Simulation summary

We ran r2SCAN on MoCoGaC (space group P-6m2) and found that its ΔHf is -0.03 eV per atom. When LiP₃O₈ (space group C2/m) is calculated with RPA@r2SCAN, the ΔHf is -2.17 eV per atom. We ran PET-MAD-S 1.6+D3(BJ) (machine-learned potential) on HBr₃ (space group P2₁/m) and found that its ΔHf is -0.30 eV per atom. We ran SCAN on Al₇Co₂Nb₂Ta (space group Cm) (remark: doubtful: it includes the strain energy of another functional's geometry) and found that its ΔHf is -0.24 eV per atom. We ran optB88-vdW on Au₂BeF₄ (space group I4̄2m) (remark: doubtful: it includes the strain energy of another functional's geometry) and found that its ΔHf is -1.66 eV per atom. When RuNiPt₆Rh₄ (space group P1̄) is calculated with r2SCAN (remark: doubtful), the ΔHf is -0.01 eV per atom. When Zn₄NiPtScLa (space group Amm2) is calculated with PBEsol, the ΔHf is -0.49 eV per atom. When Hf₂SSe₃ (space group Pm) is calculated with LDA (remark: doubtful: it includes the strain energy of another functional's geometry), the ΔHf is -1.41 eV per atom. When Pb₄CGe₃ (space group P3m1) is calculated with LDA (remark: doubtful: it includes the strain energy of another functional's geometry), the ΔHf is 0.64 eV per atom. We ran SOGGA11 on PtCdF₆ (space group P3̄1c) (remark: doubtful: it includes the strain energy of another functional's geometry) and found that its ΔHf is -1.47 eV per atom. When Rh₃ReCa₂ (space group R3̄m) is calculated with AM05 (remark: doubtful: it includes the strain energy of another functional's geometry), the ΔHf is -0.21 eV per atom. When Co3Ni3Cu (space group Cm) is calculated with MACE-MPA-0 (machine-learned potential), the ΔHf is 0.04 eV per atom. When InCrF₆ (space group R3̄) is calculated with PBEsol, the ΔHf is -2.56 eV per atom. When Na2HgSnSe4 (space group I-42m) is calculated with PBEsol, the ΔHf is -0.61 eV per atom. When C6GeSi5 (space group P3m1) is calculated with r2SCAN, the ΔHf is 0.46 eV per atom. We ran SevenNet-0 (machine-learned potential) on Ga₆N₄PAs (space group P3m1) (remark: doubtful: it relaxed to a cell whose proportions differ from the given one's by over 8%) and found that its ΔHf is -0.21 eV per atom. When PdNiSrSi (space group P6̄m2) is calculated with PBEsol, the ΔHf is -0.60 eV per atom. We ran LDA on Zr₈Y (space group P6/mmm) (remark: doubtful: it includes the strain energy of another functional's geometry) and found that its ΔHf is 0.04 eV per atom. We ran SG4 on Hg₃MgSe₄ (space group C2/m) and found that its ΔHf is -0.35 eV per atom. When RhFe₃Hf₄ (space group Pmmm) is calculated with SevenNet-l3i5 (machine-learned potential), the ΔHf is -0.50 eV per atom. When Pt₅Ta (space group P4/mmm) is calculated with r2SCAN, the ΔHf is -0.31 eV per atom. We ran optPBE-vdW on PbSn2Se3 (space group Immm) and found that its ΔHf is -0.52 eV per atom. We ran SevenNet-l3i5 (machine-learned potential) on AlAg₆Mg (space group P4/mmm) and found that its ΔHf is -0.11 eV per atom. When Pt₃Co₂IrMo₂ (space group Pmm2) is calculated with r2SCAN, the ΔHf is -0.19 eV per atom.